First-principles data

Task: estimate the r2SCAN+rVV10 result for the reaction Ta(NMe2)5 → Ta(NMe2)4* + NMe2* (Ta(NMe2)5 = pentakis(dimethylamido)tantalum) at a full inhibitor layer of aniline (bound by aniline → C6H6N* + ½ H2; 5.4 per nm²) on pristine Cu(111) (1.48 nm² supercell) (remark: a surface atom is drawn up, over an unknown barrier; an unconfirmed saddle).
Answer: reacting Ta-N distance at the transition state 4.61 Å, reacting Ta-Cu distance at the transition state 3.71 Å and reacting N-Cu distance at the transition state 1.83 Å